Computed values

## Hf3Ti2W [Cmmm]
r2SCAN meta-GGA results
atomic volume: 19.5 A^3/atom

## HgTl [Pm-3m], (110) surface, 5.3 Å film
HSE03+SOC results
vacuum work function: 3.94 eV

## rhombohedral Al9 Ni4 Pt2 [R3, #146]
MACE-MPA-0 (machine-learned potential) results
atomic volume: 14.7 A^3/atom

## monoclinic O7 Sr1 Ti3 [P2₁/m, #11]
evGW0@PBEsol results
computed energy gap: 5.03 eV

## tetragonal Al2 Ga3 N6 Sc1 [P4̄m2, #115], Ga(Al)⁰ defect, 48-atom supercell, referenced to the pure elements
r2SCAN+rVV10 results
formation energy E_f: 1.88 eV

## orthorhombic ordered Mg₀.₅Cd₀.₅Se₀.₂₅Te₀.₇₅ [Amm2, #38]
DFT-LDA results
polycrystalline longitudinal sound velocity: 3.628 km s⁻¹
polycrystalline transverse sound velocity: 1.622 km s⁻¹
θD^el: 173.7 K

## monoclinic Ge1 Hg1 Te4 Zn1 [C2, #5]
HSE06 hybrid DFT results
computed energy gap: 0.90 eV

## hexagonal Al1 Hf1 Ni1 Pd1 [P6̄m2, #187], (112̄0) surface, film thickness 10.4 Å
HSE06 hybrid DFT results
computed energy gap: 0.00 eV